According to r2SCAN, Ti2PtAgAl2 (P-6m2) has a mean Bader basin volume V_Bader of Ti of 11.2 Å³, a mean Bader basin volume V_Bader of Pt of 30.2 Å³, a mean Bader basin volume V_Bader of Ag of 24.9 Å³ and a mean Bader basin volume V_Bader of Al of 9.2 Å³.
According to r2SCAN+rVV10, TlAsP2Se6 (P21) has a mean Bader basin volume V_Bader of Tl of 29.7 Å³, a mean Bader basin volume V_Bader of As of 20.7 Å³, a mean Bader basin volume V_Bader of P of 15.0 Å³ and a mean Bader basin volume V_Bader of Se of 31.1 Å³.
According to r2SCAN+rVV10, UY2Rb2Se6 (C2/m) has a mean Bader basin volume V_Bader of Rb of 29.2 Å³, a mean Bader basin volume V_Bader of Y of 15.3 Å³, a mean Bader basin volume V_Bader of U of 20.8 Å³ and a mean Bader basin volume V_Bader of Se of 39.2 Å³.
At the r2SCAN level, SnIrY (P-62m) shows a mean Bader basin volume V_Bader of Y of 14.8 Å³, a mean Bader basin volume V_Bader of Ir of 26.8 Å³ and a mean Bader basin volume V_Bader of Sn of 21.6 Å³.
At the r2SCAN level, NbTi5C6 (C2/m) shows a mean Bader basin volume V_Bader of Ti of 7.8 Å³, a mean Bader basin volume V_Bader of Nb of 10.4 Å³ and a mean Bader basin volume V_Bader of C of 12.4 Å³.
At the r2SCAN level, Hf4SnC3 (P63/mmc) shows a mean Bader basin volume V_Bader of Hf of 12.4 Å³, a mean Bader basin volume V_Bader of Sn of 27.5 Å³ and a mean Bader basin volume V_Bader of C of 14.1 Å³.
At the r2SCAN level, Pt2W3N (P4132) shows a mean Bader basin volume V_Bader of W of 12.9 Å³, a mean Bader basin volume V_Bader of Pt of 16.7 Å³ and a mean Bader basin volume V_Bader of N of 8.7 Å³.
At the r2SCAN level, Ni2CrSi3 (Pmc21) shows a mean Bader basin volume V_Bader of Cr of 10.4 Å³, a mean Bader basin volume V_Bader of Ni of 12.1 Å³ and a mean Bader basin volume V_Bader of Si of 12.3 Å³.